- bixbyite indium(III) oxide, As_O, N↑ − N↓ equivalent to 0 μB at q = +3 and 1 μB at q = +2, higher-lying local minimum at q = +3: r²SCAN (remark: it has rearranged away from the named sites; one charge is never the lowest (negative U)) mass-weighted atomic displacement between the relaxed +3 and +2 charge states 6.72 amu^½ Å, ΔR_max between charge states +3 and +2 1.00 Å
- hydroxylated monoclinic HfO2 (-111) facet with 2.3 terminal OH and 2.3 μ-OH groups per nm², C atom (in C9H17N2Zr; bonded to H, 2 C and Zr; one of 5 alike) of the adsorbed product of the step O-H* + ZrCp(NMe2)3 → O-Zr(C5H5)(NMe2)2* + HNMe2, surface concentration Γ = 0.76 nm⁻²: r²SCAN ΔSCF on r²SCAN+rVV10 geometries (remark: not checked against measurements; the product may have lower forms) ΔBE(C 1s) vs. gas-phase ZrCp(NMe2)3 C bonded to H, 2 C and Zr -0.21 eV, initial-state part of the C 1s shift (relative to C bonded to H, 2 C and Zr in gaseous ZrCp(NMe2)3) 0.62 eV, final-state (screening) part of the C 1s shift (relative to C bonded to H, 2 C and Zr in gaseous ZrCp(NMe2)3) -0.83 eV